Computed values

With PET-OMAD-S (machine-learned potential), we obtain for InAuSb$_{2}$ (P3m1) a lowest zone-center optical phonon frequency (negative if imaginary) of 31.79 cm⁻¹.
With GFN1-xTB (tight binding), we obtain for MgAg6Cl8 (Fm-3m) a lowest zone-center optical phonon frequency (negative if imaginary) of 23.38 cm⁻¹.